| Crystal | Symmetry | Case | Functional | Result |
|---|---|---|---|---|
| U4Re7Si6 | Im-3m, cubic | neutral U monovacancy (V_{U}), 34-atom cell | r2SCAN+D3(BJ) | DOS within ~0.4 eV of EF 0.772 states/eV per atom |
| Pb2CdS2Se | I4/mmm, tetragonal | Al incorporated on the Pb sublattice (Al_{Pb}), 1 in 10 | PBEsol | substitution energy E_sub -0.3 eV |
| Sc3TeSe | P21/m | (010) surface, 3.9 Å film | r²SCAN | theoretical VBM–CBM gap 0.0 eV |
| KAuSe | Cmcm, orthorhombic | - | r2SCAN+D3(BJ) | theoretical direct band gap 2.396 eV |